compound  space group  functional  energy of formation [eV/atom]
orthorhombic Ta₆Mo₅Sb  Immm, #71  r2SCAN  -0.16
monoclinic Rb₂CrNpSe₄  P2/m, #10  r2SCAN+rVV10  -1.38
monoclinic Cs₂La₂US₆  C2/m, #12  r2SCAN+rVV10  -2.08
SrYAlSe4  P21/m  r2SCAN+rVV10  -1.80
tetragonal Tl₂AgCuSe₄  I4̄, #82  r2SCAN+rVV10  -0.25
tetragonal AgZnAl₂  P4mm, #99  r2SCAN  0.02
MnSbSe  P21/c  r2SCAN  -0.41
orthorhombic Hf₆Co₂Ir  Immm, #71  r2SCAN  -0.40
monoclinic Sr₃ZnCoO₆  C2/c, #15  r2SCAN+U  -2.34
RbPuIrO6  C2/m  r2SCAN+U  -1.87
hexagonal Sc₄SnN₃  P6₃/mmc, #194  r2SCAN  -1.80
orthorhombic BPSe₄  P222, #16  r2SCAN+rVV10  -0.11
monoclinic Ac₄Ti₄O₁₁  Pm, #6  r2SCAN+U  -3.41
orthorhombic BaSnBi₂  Cmcm, #63  r2SCAN+rVV10  -0.50
orthorhombic Cs₂KTiBr₆  Immm, #71  r2SCAN+U+rVV10  -1.83
V4Rh5In  P4/mmm  r2SCAN  -0.41